Simulation summary

Compound	Symmetry	Method	Result	experiment
Na2GeS3	#62	DFT (r2SCAN)	volumetric mass density 2.50 g cm⁻³; energy above the lowest-energy combination of other phases 62 meV/atom; E_coh 3.42 eV/atom	Na2GeS3 (monoclinic, P21/c): density = 2.51 g/cm³
Pb3Zr5Sb	#193	DFT-PBEsol	volumetric mass density 9.87 g cm⁻³; total DOS at the Fermi energy 0.43 per eV per atom	-